crystal & symmetry & case & theory & formation energy [eV] \\
\hline
defect chalcopyrite ZnGa2Te4 & I-4 & neutral Ga vacancy (site 1 of 2), 35-atom cell, from the pure elements & PBE & 2.82 \\